* MnRuO4 [I41md], element: Mn: PBEsol+U+V mean Hubbard parameter U from linear-response calculations 7.83 eV, average intersite interaction V with the ligands from linear-response theory 1.42 eV, d-state share of the valence band edge calculated with PBEsol+U+V 24 %